Task: estimate the HSE06-D3(BJ)//r²SCAN+rVV10 result for the etch step (*O)2SiF2 + HF(g) → (*O)SiF3 + *OH (HF breaking the Si-O back bond, with a neighbouring group of the surface as the proton's relay; once the site has reacted with 1 HF) on amorphous SiO2 with 4.1 OH per nm² (at a site where one Si atom starts bonded to F at 1.57, F at 1.57, O at 1.61, O at 1.61 Å, 1.45 nm² cell) (remark: not checked against measurements; one patch of a glass that a learned potential made; one site of one small amorphous model; the surface is metastable, as it has a lower form).
Answer: adsorption energy before reaction (negative if bound) -0.74 eV and reaction energy (from the separated reactants to the product) -0.50 eV

Task: estimate the ωB97M-V//r²SCAN+rVV10 with a CCSD(T) cluster correction result for the etch step (*Si)2(*SiH)GeF + HF(g) → (*Si)2GeF2 + *SiH2 (HF breaking the Ge-Si dimer bond; Ge in place of the reacting Si atom) on silicon (100)-(2×1) with a single hydrogen on each dimer atom (1.18 nm² cell) (remark: not checked against measurements).
Answer: adsorption energy before reaction (negative if bound) -0.42 eV and reaction energy (from the separated reactants to the product) -0.64 eV